First-principles data

Task: estimate the CCSD(T)//ωB97X-D3(BJ) result for gaseous In(NCO)2 (name: bis(isocyanato)indium) (remark: not checked against measurements).
Answer: IP_vert 9.02 eV, AIE 8.13 eV, vertical EA 3.02 eV, AEA 3.67 eV and vertical detachment energy of the anion 4.24 eV

Task: estimate the PBE0-D3(BJ)//ωB97X-D3(BJ) result for gaseous LaH2(NH2) (name: amidodihydridolanthanum) (remark: not checked against measurements).
Answer: IP_vert 8.31 eV, ionization energy (adiabatic, cation rearranged) 6.33 eV, vertical EA 0.54 eV, AEA 0.62 eV and vertical detachment energy of the anion 0.72 eV

Task: estimate the r2SCAN-D4//ωB97X-D3(BJ) result for gaseous SiF2(SH) (name: difluoro(sulfanyl)silicon) (remark: not checked against measurements).
Answer: IP_vert 9.27 eV, AIE 8.03 eV, vertical EA 1.27 eV, AEA 2.11 eV and vertical detachment energy of the anion 2.76 eV

Task: estimate the ωB97M-V//ωB97X-D3(BJ) result for gaseous GeMe3(SiH3) (name: trimethyl(silyl)germane) (remark: not checked against measurements).
Answer: IP_vert 9.43 eV and AIE 8.51 eV

Task: estimate the r2SCAN-D4//ωB97X-D3(BJ) result for gaseous WOI2 (name: diiodooxotungsten) (remark: not checked against measurements).
Answer: IP_vert 8.08 eV, AIE 8.04 eV and AEA 1.91 eV

Task: estimate the PBE0-D3(BJ)//ωB97X-D3(BJ) result for gaseous B(NMe2)2 (name: bis(dimethylamido)boron) (remark: not checked against measurements).
Answer: IP_vert 6.57 eV and AIE 5.02 eV

Task: estimate the ωB97M-V//ωB97X-D3(BJ) result for gaseous P(SiH3)2 (name: bis(silyl)phosphorus) (remark: not checked against measurements).
Answer: IP_vert 9.03 eV, ionization energy (adiabatic, cation rearranged) 7.33 eV, vertical EA 2.08 eV, AEA 2.34 eV and vertical detachment energy of the anion 2.57 eV

Q: What does PBE0-D3(BJ)//ωB97X-D3(BJ) give for gaseous CaF2 (name: calcium difluoride) (remark: not checked against measurements)?
A: The IP_vert is 11.42 eV, the AIE is 10.73 eV, the vertical EA is 0.64 eV, the AEA is 0.82 eV and the vertical detachment energy of the anion is 0.99 eV.

Q: What does ωB97M-V//ωB97X-D3(BJ) give for gaseous BMe2(OSiH3) (name: dimethyl(siloxy)borane) (remark: not checked against measurements)?
A: The IP_vert is 10.35 eV and the AIE is 9.46 eV.

Task: estimate the ωB97M-V//ωB97X-D3(BJ) result for gaseous RuH2(PF3)2 (name: dihydridobis(trifluorophosphine)ruthenium) (remark: not checked against measurements).
Answer: IP_vert 8.98 eV, ionization energy (adiabatic, cation rearranged) 8.17 eV, vertical EA 0.97 eV and AEA 1.99 eV

Q: What does r2SCAN-D4//ωB97X-D3(BJ) give for gaseous LaCl3(SMe2) (name: trichloro(dimethyl sulfide)lanthanum) (remark: not checked against measurements)?
A: The IP_vert is 9.55 eV, the AIE is 8.59 eV, the vertical EA is 0.37 eV, the AEA is 0.87 eV and the vertical detachment energy of the anion is 1.28 eV.

Q: What does ωB97M-V//ωB97X-D3(BJ) give for gaseous B(CH2Ph)Cl2 (name: (benzyl)dichloroborane)?
A: The IP_vert is 8.90 eV and the AIE is 8.62 eV.

Task: estimate the B2GP-PLYP-D3(BJ)//ωB97X-D3(BJ) result for gaseous Zr(NEt2)4 (name: tetrakis(diethylamido)zirconium) (remark: not checked against measurements).
Answer: IP_vert 7.06 eV and AIE 6.59 eV

Task: estimate the B2GP-PLYP-D3(BJ)//ωB97X-D3(BJ) result for gaseous MoCpCl(CO)3 (name: tricarbonylchloro(cyclopentadienyl)molybdenum) (remark: not checked against measurements).
Answer: IP_vert 8.01 eV, AIE 7.58 eV, vertical EA 0.75 eV, AEA 1.64 eV and vertical detachment energy of the anion 2.25 eV

Q: What does ωB97M-V//ωB97X-D3(BJ) give for gaseous AsF2Cl (name: chlorodifluoroarsine)?
A: The IP_vert is 11.81 eV.

Q: What does ωB97M-V//ωB97X-D3(BJ) give for gaseous TiCl3(NEt2) (name: trichloro(diethylamido)titanium) (remark: not checked against measurements)?
A: The IP_vert is 9.24 eV, the vertical EA is 1.70 eV, the AEA is 2.31 eV and the vertical detachment energy of the anion is 2.72 eV.